Simulation summary

At the DFT-r2SCAN level, SrCdBi2 (space group I4/mmm) shows a calculated E_gap of 0.00 eV.
At the DFT-PBE level, orthorhombic Cu₄FeS₅ (space group Cmc2₁) shows a max. atomic moment of 2.71 μ_B, a Js of 0.00 T, an abs((N_↑ − N_↓)/(N_↑ + N_↓)) at EF of 0.0 % and an energy by which FM order is favored over the best competing order of -141 meV per magnetic atom.
According to optB86b-vdW, InI3 (space group C2/m) has a calculated density of 4.37 g/cm3 and a decomposition energy ΔEd (compound minus competing phases) of 55 meV/atom. In experiments on InI3 (monoclinic, P21/c), the density is 4.69 g/cm³ (298 K).
At the r2SCAN+rVV10 level, NaCaAs (space group Pnma) shows a decomposition energy ΔEd (compound minus competing phases) of 29 meV/atom.